Computed values

DFT-r2SCAN predicts that the (001) surface of YTa2O5N (Pna21) has a surface energy of 1.43 J/m².
DFT-r2SCAN gives NbVO₄ (I4₁md, No. 109) a largest atomic moment of 1.47 μB, a magnetisation of 0.35 T and a lead of parallel spins over the best other order of 8 meV per magnetic atom.
rev-vdW-DF2 gives Ba₈Bi₃C₆H₆Te₃I₄F₁₅ (P3, No. 143) a density of 5.24 g/cm³, an energy above competing phases of 31 meV/atom and a states at Fermi level of 0.02 per eV per atom.
DFT-r2SCAN gives beta′-MoO3 (P21/c) a shear modulus of 42 GPa and a Young's modulus of 89 GPa.
DFT-r2SCAN gives Ga₃Ir₄As₃S₆ (R3, No. 146) a volume of 18.2 Å³ per atom.
r2SCAN+rVV10 gives the (010) surface plane of CsPbF₃ (Amm2, No. 38) an ionization potential of 5.57 eV.
Boltzmann transport at a constant relaxation time (r2SCAN's bands fitted to HSE06's, with spin-orbit coupling) gives Cs2VSbO6 (Pnma) (temperature: 900, bands: hse06, doping: 19) a Seebeck coefficient with 10¹⁹ holes per cm³ at 900 K from the bands alone of 628 μV/K, a conductivity mass with 10¹⁹ holes per cm³ at 900 K of 30.68 mₑ, a complexity factor with 10¹⁹ holes per cm³ at 900 K of 0.1, a peak power factor with holes at 900 K for 10 fs of 4.6 μW/(cm K²), a peak power factor with holes at 900 K for 10 fs along the best axis of 6.3 μW/(cm K²) and a ratio of the best axis's peak power factor with holes at 900 K to the worst axis's at that doping of 3.6.
r2SCAN+rVV10 predicts that Li₂CuSb (F-43m, No. 216) has a net moment of 0.00 μB per atom.
HSEsol gives GaAl3Se4 (P3m1) a net moment of 0.00 μB per atom.
DFT-r2SCAN gives V₂SiO₅ (P-1, No. 2) (remark: the magnetic order is undecided) a net moment of 0.00 μB per atom.
DFT-r2SCAN gives MoRuB₄ (Pmma, No. 51) a shear modulus of 247 GPa and a Young's modulus of 584 GPa.
r2SCAN+U gives NiCr₂O₇ (P2₁, No. 4) a shear modulus of 22 GPa and a Young's modulus of 55 GPa.